* gaseous Co(SiCl3)Cl: PBE0-D3(BJ)//ωB97X-D3(BJ) (remark: a ground state's spin is unsure) energy of the doublet relative to the quartet 33.9 kJ/mol